Calculated properties

At the r2SCAN+rVV10 level, wurtzite ZnO with 8.33% Na and 8.33% In on the cation sublattice (zero pressure, one Zn$_{40}$Na$_{4}$In$_{4}$O$_{48}$ SQS) shows a mean Born effective charge of O (perpendicular to c) of -2.07 e and a mean Born effective charge of O (along c) of -2.10 e.

According to r2SCAN+rVV10, Y-doped wurtzite Zn$_{0.67}$Mg$_{0.33}$O with Y on 8.33% of cation sites and charge-compensating vacancies on 4.17% of cation sites (zero pressure, one Zn$_{26}$Mg$_{16}$Y$_{4}$O$_{48}$ SQS) has a mean Born effective charge of O (perpendicular to c) of -2.00 e and a mean Born effective charge of O (along c) of -2.07 e.

According to r2SCAN+rVV10, wurtzite AlN with Mg on 8.33% of the cation sites and O on 8.33% of the anion sites (stress-free, one quasi-random Al44Mg4N44O4 cell) has a mean Born effective charge of O (perpendicular to c) of -2.22 e and a mean Born effective charge of O (along c) of -2.36 e.